Q: What does DFT (PBEsol) give for NaCl-type ZnS?
A: The ΔE (vs. P63mc phase) is 269.0 meV atom⁻¹.

Q: What does PET-MAD-S 1.6+D3(BJ) (machine-learned potential) give for Zn2PBr (space group #160) ((0001) in-plane biaxial strain of -1%)?
A: The frequency of the lowest Γ-point optical mode (negative values denote imaginary frequencies) is 54.56 cm^-1.